Task: estimate the rev-vdW-DF2//r2SCAN+rVV10 result for the reaction Y(OCH3)* + 2 F* → Y vacancy + YF2(OCH3)(g) at a top Y atom (originally bonded to 8 F) on YF3(010) slab (cell area 1.66 nm²) (remark: not checked against measurements).
Answer: desorption energy of the etch product 5.64 eV

Task: estimate the r2SCAN-D4//ωB97X-D3(BJ) result for the formation of the HNC⁺/H⁻ ion pair in electron collisions with free HCNH molecules (parent molecule: iminomethyl radical) (remark: not checked against measurements).
Answer: thermochemical threshold energy at 0 K 12.82 eV

Q: What does r²SCAN give for an O atom (bonded to 1 In, 1 Ga and 1 Zn; 2.93 Å from the defect) at an O vacancy (charge +2; the missing O was bonded to 2 In, 1 Ga and 1 Zn; nearest metals In at 2.3 Å, Zn at 2.4 Å, In at 2.5 Å, Ga at 2.8 Å and Zn at 3.3 Å) in am-InGaZnO4 (remark: such values missed their lab check; a learned potential made the glass)?
A: The quadrupole coupling C_Q of ¹⁷O is 4.07 MHz and the field-gradient asymmetry η is 0.53.

Q: What does RPBE + defect scattering theory give for the Zn_{Cu} defect in cubic Cu (space group Fm-3m)?
A: The residual resistivity in the dilute limit is 0.262 μΩ cm per at.%.

Task: estimate the r2SCAN+rVV10 result for HfCl4 adsorbed on a full inhibitor layer of dichlorodimethylsilane (bound by SiMe2Cl2 + H* → SiC2H6Cl* + HCl; 2.6 per nm²), less one molecule per cell, on amorphous Si3N4 with 4.3×10¹⁴ cm⁻² NH2 and 4.3×10¹⁴ cm⁻² NH (supercell area of 1.16 nm²) (remark: one patch of a glass that a learned potential made; the slab has a lower form).
Answer: shortest distance from the molecule's Cl to the surface's H 2.13 Å, shortest distance from the molecule's Hf to the surface's N 2.34 Å, height of the precursor's Hf above the undisturbed layer's top heavy atom -0.4 Å and net Bader charge of the adsorbed molecule -0.12 e

Q: What does CCSD(T)//ωB97X-D3(BJ) give for the gas-phase dissociative electron attachment e⁻ + AlBr3(NHMe2) → AlBr2(NHMe2) + Br⁻ (remark: not checked against measurements)?
A: The thermochemical threshold energy at 0 K is 1.35 eV.

Q: What does optB88-vdW//r2SCAN+rVV10 give for the reaction O-[C3H9Si]* + MoO2Cl2 → O-MoOCl2(O[C3H9Si])* at a full inhibitor layer of (dimethylamino)trimethylsilane (bound by SiMe3(NMe2) + H* → SiC3H9* + C2H7N; 3.4 per nm²), less one molecule per cell, on a-TiO2 (4.1 OH/nm²) (supercell area of 1.46 nm²) (remark: not checked against measurements; one patch of a glass that a learned potential made)?
A: The transition-state energy (relative to the separated reactants) is 0.68 eV, the activation barrier (from the adsorbed state) is 1.53 eV and the reaction energy (from the separated reactants to the adsorbed products) is -0.83 eV.

Task: estimate the r2SCAN molecular dynamics result for one impact of a neutral 5 eV F atom on rearranged form of amorphous SiO2 with F (incident along the normal, aimed at a point 0.1 Å from the highest Si atom, on a line that passes 0.89 Å from F 0.8 Å above the top and 0.10 Å from Si 0.4 Å below the top, slab at 0 K, depths below the host's highest atom, negative above it) (remark: one trajectory, not a mean; a learned potential made the glass).
Answer: gain in potential energy (at 71.3 fs) 3.59 eV, gain in potential energy (at 106.9 fs) 2.12 eV, gain in potential energy (at 145.9 fs) 2.23 eV, gain in potential energy (at 184.9 fs) 2.11 eV and gain in potential energy (at 223.9 fs) 1.64 eV

Q: What does r2SCAN+rVV10 give for wurtzite GaN alloyed with B at 16.7% of the cation sites ((0001) film, -1% biaxial strain, one Ga40B8N48 SQS, single-domain)?
A: The clamped-ion elastic constant C33 is 519 GPa.

Task: estimate the RPBE on r2SCAN geometries result for Zr on Rh's site at the top of the slip by 1/6[11-2] on (111) in Rh (space group Fm-3m) (remark: not checked against measurements).
Answer: segregation energy (on the site nearest the fault plane, negative if bound) -0.126 eV and segregation energy (on the lowest site near the fault, negative if bound) -0.135 eV

Task: estimate the HSE06 on r2SCAN geometries result for a Ga atom (neighbours O at 1.84, 1.93, 1.94, 1.97 and 1.99 Å; nearest metal Ga at 3.02 Å; 2.48 Å from the defect) at interstitial H (charge +1; as a hydroxyl; nearest metals Ga at 2.5 Å, Ga at 2.5 Å, Ga at 2.7 Å, Ga at 3.3 Å and Ga at 3.5 Å) in amorphous In-Ga-O with In:Ga = 1:2 (remark: such values missed their lab check; a learned potential made the glass; the sign means little, as η is near 1).
Answer: quadrupole coupling C_Q of ⁷¹Ga -11.7 MHz and field-gradient asymmetry η 0.94

Q: What does rev-vdW-DF2 give for the reaction OH* → H* + O* on Si-terminated tetragonal MoSi2(112) precovered with 7.3 O per nm² (1.24 nm² cell) (remark: this method missed its lab check on clean surfaces' barriers; the layer has a lower arrangement that the search missed; the surface itself rearranges; counts from the reactant's rearranged layer; may include a further rebuilding of the surface)?
A: The energy of the transition state less that on the clean surface, both relative to the gas is -1.32 eV.

Task: estimate the ωB97X-D3(BJ) result for the transition state of the gas-phase reaction Si(CH3)3(N(CH3)2) + SiH3OH → Si(CH3)3(OSiH3) + HN(CH3)2 (singlet path; second reactant: a molecular model of a lone silanol, in its smallest model; surface modeled: silica).
Answer: Si-N distance (breaking bond) 1.89 Å, Si-N Mayer bond order (breaking bond) 0.76, H-O distance (breaking bond) 1.52 Å, H-O Mayer bond order (breaking bond) 0.19, Si-O distance (forming bond) 2.35 Å and Si-O Mayer bond order (forming bond) 0.31

Task: estimate the r2SCAN+rVV10 result for a shorted capacitor of tetragonal (P4mm) BaTiO3 (001) between Pt(001) electrodes (21 cation planes thick, ending in TiO2, fcc Pt strained to fit the film, abrupt single-domain model, planes counted from the interface that the polarization points away from) (remark: not checked against measurements).
Answer: out-of-plane polar cation-anion offset in cation plane 13 0.12 Å, out-of-plane polar cation-anion offset in cation plane 14 0.10 Å, out-of-plane polar cation-anion offset in cation plane 15 0.11 Å, out-of-plane polar cation-anion offset in cation plane 16 0.10 Å, out-of-plane polar cation-anion offset in cation plane 17 0.11 Å and out-of-plane polar cation-anion offset in cation plane 18 0.09 Å

Q: What does HSE06 ΔSCF on r2SCAN geometries give for O on Se's site next to O on Se's site in 2H-WSe2 (space group P63/mmc) (2H polytype, at the measured lattice, charge 0, atom: W with 2 O at 2.07 Å and 4 Se at 2.53 to 2.54 Å, 2.1 Å from the defect) (remark: such values missed their lab check, which had only other elements)?
A: The core-level W 4f binding-energy shift (relative to the perfect crystal) is 0.58 eV.

Q: What does r²SCAN give for the Al-terminated θ-CuAl2(110) / CsCl-type IrAl(110) junction (stack given from the bottom upwards, 5:8 matched surface cells, coherency strain up to 0.1%, azimuthal misorientation 22° between successive crystals' close-packed rows) (remark: this method missed its lab check; an idealized interface; a lower structure may exist)?
A: The work of adhesion (between the lower CuAl2 and the upper IrAl) is 2.68 J/m².